ordered HgS$_{0.8}$Se$_{0.2}$ (space group Cm, no. 8)
functional: HSE06
calculated direct gap E$_g$,dir: 0.198 eV